Task: estimate the r2SCAN result for Mn21Si2C6 [R3, no. 146].
Answer: mean Bader charge (Mn) 0.46 e, mean Bader charge (Si) -0.30 e and mean Bader charge (C) -1.50 e

Task: estimate the r2SCAN result for Zr2Co3Cu4 [Fmmm, no. 69].
Answer: nearest neighbours (Co–Co) 2.34 Å, nearest neighbours (Cu–Cu) 2.39 Å and nearest neighbours (Zr–Cu) 2.76 Å